Calculated properties

Compound & Symmetry & Case & Method & Remark & Result \\
\hline
reaction Ru(tmm)(CO)3(g) + 6 AlH3(N(CH3)3)(g) → RuAl6(s) + 6 N(CH3)3(g) + 4/3 CH3CHCH2(g) + 3 CO(g) + 8 H2(g) & - & tmm: trimethylenemethane & r2SCAN+rVV10//rev-vdW-DF2 & this method missed its lab check, putting depositions too far uphill & reaction energy from total electronic energies -0.28 eV; free energy change of the reaction at 200 °C, 1 bar of each gas -7.58 eV; free energy change of the reaction at 300 °C, 1 bar of each gas -9.01 eV; free energy change of the reaction at 400 °C, 1 bar of each gas -10.46 eV \\
Zn-Hf co-doped wurtzite GaN with 8.33% Zn and 8.33% Hf on the cation sites & - & (0001)-oriented film at +2% biaxial strain, single Ga$_{40}$Zn$_4$Hf$_4$N$_{48}$ special quasirandom structure & DFT-LDA & not checked against measurements & static dielectric constant in the c-plane, strain-clamped 10.97; clamped static relative permittivity along the c axis 13.70 \\
HfF$_4$ surface with (100) orientation & - & reaction Hf* + en(g) → Hf(en)* (en = ethylenediamine) at a top Hf atom (originally bonded to 6 F), surface unit cell of 1.52 nm² & r2SCAN+rVV10 & not checked against measurements & ΔE$_{uptake}$ of the ligand -2.99 eV \\
amorphous gallium-zinc oxide (5:1 Ga:Zn) & - & Zn atom (bonded to 4 O; 2.95 Å from the defect) at interstitial H (charge -1; as a hydroxyl; nearest metals Ga at 2.3 Å, Ga at 2.3 Å, Zn at 3.0 Å, Ga at 3.0 Å and Ga at 3.1 Å) & HSE06 on r2SCAN geometries & such values missed their lab check; a learned potential made the glass; the structure isn't a minimum in HSE06; metals trap two of the electrons & C_Q (e²qQ/h) of ⁶⁷Zn 23.6 MHz \\
InAs & F-43m & in compression along [100], other stresses relaxed & GGA-PBEsol & - & true stress in compression at 24% strain 4.44 GPa \\
interstitial H near the interface of SiO2 on relaxed Si0.25Ge0.75(001) & - & 5.7 Å into the amorphous SiO2 from interface 2, bonded to 1 O at charge +1, bonded to 1 Si at charge -1, Fermi level at the VBM of Si0.25Ge0.75, against H2 molecules & HSE06 hybrid DFT & one site in one model; not checked against measurements & defect formation energy in charge state +1 1.55 eV; defect formation energy in charge state 0 2.39 eV \\
Cu (copper) & Fm$\bar{3}$m, no. 225 & Os on Cu's site at the 1/2⟨110⟩ 60° dislocation, 1/2⟨110⟩(111) slip system, dislocation line along ⟨110⟩, one defect every 7.6 Å along the dislocation & GGA-PBEsol & - & Os nearest-neighbour distance at the dislocation core 2.49 Å; Löwdin atomic charge of Os at the dislocation core -0.56 e; distance r from the core center, most stable site 3.5 Å; excess Voronoi volume of the lowest-energy site, evaluated in the undecorated dislocation core 5.9 % \\
the reaction SiHI3* → SiHI2* + I* on Mo/Si-terminated tetragonal MoSi2(110) & - & - & r2SCAN+rVV10//rev-vdW-DF2 & not checked against measurements & energy of reaction with all species adsorbed separately -0.61 eV \\
reaction Ti(N(CH3)2)3Cp(g) + 4 SiH3Cl(g) → TiSi2(s) + CpH(g) + 3 CH3NCH2(g) + 2 SiCl2(g) + 7 H2(g) & - & - & CCSD(T) with measured sublimation enthalpies and rev-vdW-DF2's formation energy of the solid & - & 298 K reaction enthalpy 6.25 eV \\
2H-WSe2 & P63/mmc & Re on W's site, 2H polytype, at the measured lattice, charge -1 & r2SCAN meta-GGA & such values missed their lab check, which had only other elements & initial-state Se 3d core-level binding-energy shift relative to the perfect crystal, averaged over 2 atoms 5.5 Å from the defect center -0.29 eV \\
Ir(100) slab, initially bare, with N surface coverage of 10.2 atoms per square nanometre & - & surface unit cell of 1.18 nm² & r2SCAN+rVV10 & a rebuilt layer, which a real surface needn't reach; this method missed its lab check on level shifts & WF 5.78 eV; work function shift with respect to the unmodified surface 0.04 eV \\
CNTi$_2$ & I4$_1$/amd, no. 141 & F trapped at a vacancy of Ti & r2SCAN meta-GGA & not checked against measurements; the lowest interstitial has a host atom off its site, which may take a high barrier to reach; in the undisturbed crystal it would dissolve less, bind to vacancies much more strongly and perhaps move faster & log₁₀ c$_v$ for 50% F trapping at 100 °C (c$_v$ in vacancies per host atom) -53.5; log₁₀ c$_v$ for 50% F trapping at 400 °C (c$_v$ in vacancies per host atom) -29.7; log₁₀ c$_v$ for 50% F trapping at 800 °C (c$_v$ in vacancies per host atom) -18.7 \\